Calculated properties

exit-channel complex of the gas-phase GaF$_{3}$ + GeH$_{4}$ → GaHF$_{2}$ + GeH$_{3}$F ligand exchange, multiplicity = 1 | ωB97X-D3(BJ) | r(Ge–F) for the bond made in the reaction 1.83 Å | MBO(Ge–F) for the bond formed during the reaction 0.67